{"formula": "SnSi2CGe2", "sg": "P3m1, trigonal", "case": "uniaxial strain ε = -1% along [0001]", "xc": "DFT (PBEsol)", "remark": "doubtful", "D(E) averaged from about 0.4 eV below to about 0.4 eV above EF [states/eV per atom]": 0.139}
{"formula": "MnFe2PdNi8", "sg": "Pmmm, orthorhombic", "xc": "WC", "D(E) averaged from about 0.4 eV below to about 0.4 eV above EF [states/eV per atom]": 0.779, "spin polarization ratio near the Fermi energy [%]": -37.58, "maximum spin magnetic moment on a single atom [μ_B]": 3.338}
{"formula": "TaPt3SSe7", "sg": "P3m1, trigonal", "xc": "LDA (VWN)", "D(E) averaged from about 0.4 eV below to about 0.4 eV above EF [states/eV per atom]": 0.327}
{"formula": "LiSbTe2", "sg": "Imma, orthorhombic", "xc": "DFT (PBEsol)", "remark": "doubtful", "D(E) averaged from about 0.4 eV below to about 0.4 eV above EF [states/eV per atom]": 0.231}
{"formula": "WMoN2", "sg": "Cc, monoclinic", "case": "-3% isotropic strain within the (001) plane", "xc": "DFT (PBE)", "D(E) averaged from about 0.4 eV below to about 0.4 eV above EF [states/eV per atom]": 0.425, "strain energy [meV atom⁻¹]": 38.84, "mean biaxial stress (tension positive) [GPa]": -21.41}
{"formula": "V3Al2N", "sg": "P4_132, cubic", "case": "constrained to the V3Ga2N lattice", "xc": "TPSS", "D(E) averaged from about 0.4 eV below to about 0.4 eV above EF [states/eV per atom]": 0.568}
{"formula": "MnP-type PdSi", "sg": "Pnma", "xc": "DFT (PBEsol)", "D(E) averaged from about 0.4 eV below to about 0.4 eV above EF [states/eV per atom]": 0.274}
{"formula": "Pb3ZrNb2O9", "sg": "Cmmm", "xc": "DFT (PBEsol)", "D(E) averaged from about 0.4 eV below to about 0.4 eV above EF [states/eV per atom]": 0.318}
{"formula": "SiGe2Sb4", "sg": "P21/m", "xc": "rSCAN", "D(E) averaged from about 0.4 eV below to about 0.4 eV above EF [states/eV per atom]": 0.343}
{"formula": "IrRh2Co9", "sg": "P-62m, hexagonal", "xc": "DFT-LDA", "remark": "doubtful: the average over energy may be far from the value at the Fermi level itself, and can even change the other way", "D(E) averaged from about 0.4 eV below to about 0.4 eV above EF [states/eV per atom]": 1.264}
{"formula": "Co3ZnN", "sg": "Pm-3m, cubic", "case": "nonmagnetic calculation", "xc": "revPBE", "D(E) averaged from about 0.4 eV below to about 0.4 eV above EF [states/eV per atom]": 1.228}
{"formula": "NbSiC2", "sg": "P3m1, trigonal", "xc": "DFT (PBE)", "D(E) averaged from about 0.4 eV below to about 0.4 eV above EF [states/eV per atom]": 0.292, "Hill shear modulus [GPa]": 78.24, "VRH Young's modulus [GPa]": 207.2, "C11 [GPa]": 343.6, "C12 [GPa]": 99.06, "C13 [GPa]": 123.4}
{"formula": "Sn3C2Ge", "sg": "P3m1, trigonal", "xc": "DFT (PBEsol)", "D(E) averaged from about 0.4 eV below to about 0.4 eV above EF [states/eV per atom]": 0.195}
{"formula": "HfTi2N3", "sg": "P2/m, monoclinic", "xc": "r²SCAN+SOC", "D(E) averaged from about 0.4 eV below to about 0.4 eV above EF [states/eV per atom]": 0.399}
{"formula": "PtHgIn", "sg": "P3m1, trigonal", "case": "67% unlike-species pairs, P3m1 ordering", "xc": "optB88-vdW", "D(E) averaged from about 0.4 eV below to about 0.4 eV above EF [states/eV per atom]": 0.415}
{"formula": "Hf2Ti3NbN6", "sg": "C2/m", "case": "+2% biaxial strain in the (001) plane, other dimensions held", "xc": "r2SCAN meta-GGA", "D(E) averaged from about 0.4 eV below to about 0.4 eV above EF [states/eV per atom]": 0.430, "strain energy [meV atom⁻¹]": 17.01, "mean biaxial stress (tension positive) [GPa]": 12.72}
{"formula": "NaVS2", "sg": "C2/m", "case": "+4.5% biaxial strain in the (001) plane", "xc": "DFT (PBEsol)", "remark": "doubtful", "D(E) averaged from about 0.4 eV below to about 0.4 eV above EF [states/eV per atom]": 0.746}
{"formula": "MoOSe", "sg": "P2_13, cubic", "xc": "r2SCAN meta-GGA", "D(E) averaged from about 0.4 eV below to about 0.4 eV above EF [states/eV per atom]": 0.876}
{"formula": "Li4CTe6O", "sg": "P-62m", "xc": "RPBE", "remark": "doubtful", "D(E) averaged from about 0.4 eV below to about 0.4 eV above EF [states/eV per atom]": 0.408}
{"formula": "ZrRe2O8", "sg": "P-3m1", "xc": "r2SCAN meta-GGA", "D(E) averaged from about 0.4 eV below to about 0.4 eV above EF [states/eV per atom]": 0.424}
{"formula": "Au2CuSn3", "sg": "Cm, monoclinic", "case": "-1% isotropic strain within the (010) plane", "xc": "r2SCAN meta-GGA", "remark": "doubtful", "D(E) averaged from about 0.4 eV below to about 0.4 eV above EF [states/eV per atom]": 0.354}
{"formula": "CrSi4NbN6", "sg": "P-3m1, trigonal", "xc": "DFT (PBEsol)", "D(E) averaged from about 0.4 eV below to about 0.4 eV above EF [states/eV per atom]": 0.338, "spin polarization ratio near the Fermi energy [%]": 35.04, "maximum spin magnetic moment on a single atom [μ_B]": 2.758}
{"formula": "Cd2SbBr", "sg": "P3m1, trigonal", "case": "external pressure of 8 GPa", "xc": "r²SCAN+rVV10", "D(E) averaged from about 0.4 eV below to about 0.4 eV above EF [states/eV per atom]": 0.199}
{"formula": "Li3Ni4NbO8", "sg": "C2/m, monoclinic", "case": "nonmagnetic calculation", "xc": "DFT (PBE)", "remark": "doubtful", "D(E) averaged from about 0.4 eV below to about 0.4 eV above EF [states/eV per atom]": 0.422, "ΔE relative to the ferromagnetic (FM) start [meV per Ni atom]": -48.09}